First-principles data

1. PtPdSn8 (C222), +2% uniaxial strain along [100], other dimensions held: SCAN electronic density of states near the Fermi level (within about 0.2 eV) 0.318 states/eV per atom
2. Li$_3$Co$_3$MnO$_8$ (R$\bar{3}$m): PBE+U atomic volume 8.9 A^3/atom
3. ScAuGe (P6$_3$mc): GGA-PBEsol (remark: doubtful) electronic density of states near the Fermi level (within about 0.2 eV) 0.171 states/eV per atom
4. PbAl$_2$ZrO$_6$ (P4/mmm): revPBE computed lowest direct bandgap 2.685 eV
5. Hf$_2$NbN$_2$ (R3m): GGA-PBE heat of formation -1.33 eV per atom
6. MnPdAsCl (P3m1), P = 4 GPa: GGA-PBEsol atomic volume 16.1 A^3/atom
7. ordered Mg$_{0.5}$Zn$_{0.5}$O (P$\bar{4}$m2), P = 10 GPa: HSEsol computed band gap 3.84 eV; vs measured: Mg0.5Zn0.5O (alloy): band gap = 4.5 eV (film)
8. Mg$_2$Cd$_3$Zn$_3$O$_8$ (P3m1), uniaxially strained by -2.4% along [0001]: GGA-PBE computed lowest direct bandgap 0.378 eV
9. In$_2$AlGaO$_6$ (R3), ε$_{biax}$ = +2.4% in the (0001) plane: GGA-PBEsol unit-cell parameter a 5.357 Å, c 13.47 Å, D$_{calc}$ 6.281 g/cm³, average distance from each atom to its closest neighbor 1.999 Å, smallest first-neighbour distance of gallium 1.999 Å, maximum distance from Ga to its first-shell neighbors 2.103 Å
10. TlCr$_3$F$_{10}$ (Fm$\bar{3}$m): PBE+U atomic volume 11.6 A^3/atom
11. TiCrO$_4$ (Pmn2$_1$): r²SCAN electronic density of states near the Fermi level (within about 0.4 eV) 0.158 states/eV per atom, spin polarization P close to the Fermi level 100 %, largest atomic spin magnetic moment 1.755 μB
12. MoMn$_6$Co (P$\bar{6}$m2): MACE-MPA-0 (machine-learned potential) elastic modulus C$_{44}$ 34.16 GPa, Poisson's ratio from the Hill-averaged bulk and shear moduli 0.357, polycrystalline longitudinal sound velocity 4.859 km s⁻¹, speed of sound (shear waves, polycrystal) 2.289 km s⁻¹, Debye characteristic temperature from elastic data 339.6 K